Simulation summary

rhombohedral Mg2MnPuO6 (R3, No. 146) / r2SCAN+U / avg. Bader vol. (Mg) 4.7 Å³ / avg. Bader vol. (Mn) 7.0 Å³ / avg. Bader vol. (Pu) 15.8 Å³ / avg. Bader vol. (O) 13.3 Å³
TlCaMnCl5 (C2/c) / HSE / calculated smallest direct gap 5.39 eV / calculated electronic band gap E_g with SOC included 5.09 eV